Computed values

Mo₄Ta₂C₃N₃ (Pmm2), spin-orbit: if heavy | the Boltzmann equation for a metal (r2SCAN, scaled by Ziman's formula, with PBEsol's spin-orbit correction) | electron-phonon resistivity at 77 K in the Ziman approximation: 0.70 μΩ cm
Pt₃Cd₂HgTe₆Cl₆ (P3̄1m) | r2SCAN+rVV10 | rigidity modulus: 15 GPa | modulus of elasticity in tension: 38 GPa
SrSi₂ (strontium disilicide) (P3̄m1), spin-orbit: if heavy | linear response in r2SCAN | λ_e-ph: 0.21
GaTi₂B₂ (P6̄m2) | r2SCAN meta-GGA | net spin moment: 0.00 Bohr magnetons per atom
V₂MnSr₃O₈ (Pmc2₁) | r2SCAN meta-GGA | ΔE_f: -2.86 eV/atom
α-gallium oxyhydroxide (Pnma) | HSE06 with spin-orbit coupling where it matters | conduction-band effective mass: 0.32 mₑ
ScTi4N4 (I4/m), spin-orbit: if heavy | anisotropic Eliashberg theory in r2SCAN | anisotropic Migdal–Eliashberg critical temperature T_c (r²SCAN, SOC-corrected where applicable): 1.6 K
Cs2ZnPb (Cmcm) | r2SCAN meta-GGA | incompressibility: 11 GPa
galena (lead(II) sulfide), gap: G0W0, wavelength: 365, period: 100, width: 30, height: 150 | r2SCAN with the gap of G0W0 from r2SCAN, with independent particles | n (film, λ = 365 nm): 4.85 | k (film, λ = 365 nm): 2.84
V₃Nb₄TiO₁₀ (C2/c) | r2SCAN+U | incompressibility: 189 GPa
SnAlAgSe₄ (I4̄) | r2SCAN+rVV10 | ΔE_f: -0.58 eV/atom
Mo₈Si₁₅ (C2/m) | r2SCAN meta-GGA | D_calc: 6.38 g/cm^3 | energy relative to competing phases: 41 meV per atom | atomization energy per atom: 5.43 eV/atom | N(E_F): 0.18 per eV per atom
BiMgNa (P4/nmm) | r2SCAN+rVV10 | volume: 28.4 A^3/atom
AlSiO₂N (Pca2₁) | r2SCAN meta-GGA | rigidity modulus: 66 GPa | modulus of elasticity in tension: 166 GPa
AgSe (Pa3̄), temperature: 300, bands: hse06, carriers: holes, doping: 19 | strained cells' stresses (r2SCAN) | longitudinal modulus used as AMSET input: 58 GPa
Sb₂Se₂S (Pnma) | r2SCAN+rVV10 | D_calc: 5.30 g/cm^3 | energy relative to competing phases: 0 meV per atom | atomization energy per atom: 3.11 eV/atom
RuLiO₂ (Fd3̄m), double counting: following, bands: r2scan, kelvin: 600 | r2SCAN+DMFT at 600 K | resistivity change with the assumed scattering rate scaled by 0.1: 43 % | κ_e(600 K) from paramagnetic DMFT: 3.8 W/mK
YTm₃O₆ (Pm) | HSE06 hybrid DFT | volume: 13.1 A^3/atom
As4S4 (P21/c) | BSE on r2SCAN | linear dichroism in S K-edge XAS: 0.58 Mb | energy of the first S K-edge peak below the conduction band minimum (BSE): 0.8 eV
Cr₅Ho₁₃Sb₆O₄₂ (P1) | r2SCAN+U (remark: 4f moments left out; the magnetic order is undecided) | net spin moment: 0.23 Bohr magnetons per atom
RuAs4 (P21/c), wavelength: 980, thickness: 1000, diameter: 20, bias: 1, gap: HSE06, bands: hse06 | AMSET (on HSE06's bands) | μ_n (photodiode): 330.2 cm²/Vs | hole mobility in the photodiode: 367.6 cm²/Vs
cristobalite-like GeSe2 (I-42d) | HSE06, on the structure from r2SCAN+rVV10 | high-frequency dielectric constant (HSE06): 6.53
TiPbRb₄O₆ (C2/m) | r2SCAN+U | ΔE_f: -2.01 eV/atom
Ti₂CaO₅ (Cmcm), temperature: 300, carriers: holes, doping: 19 | AMSET in r2SCAN | Seebeck coefficient calculated with AMSET at 300 K and a hole concentration of 10¹⁹ cm⁻³: 363 uV/K
LiC5 (Cmmm), spin-orbit: if heavy | r2SCAN with the coupling to phonons | Sommerfeld coefficient γ (r2SCAN, SOC-corrected where applicable): 3.20 mJ/(mol K²)
Ta4Co25 (I-43m) | r2SCAN+DMFT at 600 K with a fixed double counting | resistivity change with the assumed scattering rate scaled by 0.1: 11 % | κ_e(600 K) from paramagnetic DMFT: 14.3 W/mK
GeSi₇C₈ (P4̄m2) | HSE06 hybrid DFT | net spin moment: 0.00 Bohr magnetons per atom
SiTe2 (Fdd2), temperature: 300 | r2SCAN meta-GGA | κ_L,c(300 K) from DFT (r2SCAN) + phonon BTE: 0.20 W/mK
CaCs₂H₄ (I4/mmm), (001)-oriented surface | r2SCAN meta-GGA | IP: 3.67 eV
InCdPS (Pmn2₁) | r2SCAN meta-GGA | incompressibility: 63 GPa
Cu2MoO4 (I41/a) | r2SCAN+U | volume: 17.9 A^3/atom
HgCd2ZnSb4 (P21), (100) surface | r2SCAN meta-GGA | surface energy: 0.32 J/m2